r2SCAN+U gives monoclinic As2CoO6Ti (No. 15) a calculated energy gap of 2.45 eV.
r²SCAN predicts that the monoclinic AlCdNiO4(11-2) surface (No. 15) (remark: on (11−2), next to Cd and O) has a ΔE‡_diss(H2*, r²SCAN) of 0.46 eV, an energy barrier for dissociating gaseous H2 on the surface (r²SCAN) of 0.32 eV and a H2 dissociation TS energy (r2SCAN) of 0.32 eV.
r2SCAN+rVV10 gives monoclinic InNb3O9 (No. 4) a shear elastic modulus of 48 GPa and a Young's modulus of elasticity of 128 GPa.
HSE predicts that tetragonal AuBa2O4Sc (No. 123) has a calculated E_g (direct) of 3.10 eV and a calculated band gap including spin-orbit coupling of 2.90 eV.